Computed values

Ti5Ni6Al (Immm) was studied in PBEsol, where its formation energy from the elements equals -0.44 eV/atom.

Within r2SCAN, AlTa2W (P4/mmm) is found to have a formation energy from the elements of -0.15 eV/atom.

Within PBEsol, AsGa4In2P5 (P3m1) is found to have a formation energy from the elements of -0.30 eV/atom.

F18Nb2TaZn3 (Immm) was studied in PET-MAD-S 1.6 (machine-learned potential), where its formation energy from the elements equals -2.95 eV/atom.

Within PBEsol, Al3B2N5 (Imm2) is found to have a formation energy from the elements of -1.20 eV/atom.

AgIn4Mg5 (P4/mmm) was studied in PBEsol, where its formation energy from the elements equals -0.14 eV/atom.

Cs3O4Pt (I4/mmm) was studied in SOGGA (remark: doubtful: it includes the strain energy of another functional's geometry), where its formation energy from the elements equals -1.04 eV/atom.

KOTl (C2/m) was studied in PBEsol, where its formation energy from the elements equals -0.99 eV/atom.

Within r2SCAN, Hf3Ru2Ir (P4/mmm) is found to have a formation energy from the elements of -0.89 eV/atom.

Ba2SrMnS5O (I4mm) was studied in r2SCAN (remark: doubtful: it includes the strain energy of another functional's geometry), where its formation energy from the elements equals -1.62 eV/atom.

Al11Cu (C2/m) was studied in SevenNet-l3i5 (machine-learned potential), where its formation energy from the elements equals -0.01 eV/atom.

Within r2SCAN, Cr6Ge6Zr (P6/mmm) is found to have a formation energy from the elements of -0.06 eV/atom.